Calculated properties

Compound & Space group & Case & Method & Result \\
\hline
ZrNbCN & No. 160 & neutral zirconium vacancy ($\mathrm{V_{Zr}}$), pure-element reservoirs, 28-atom supercell & PET-OMat-S (machine-learned potential) & E$_{form}$ 4.17 eV \\
BaAl4 & Immm & neutral Al vacancy (5-fold site), under -3% of biaxial strain in the (100) plane, 25-atom cell & PBEsol & DOS within ~0.4 eV of E$_F$ 0.346 states/eV per atom \\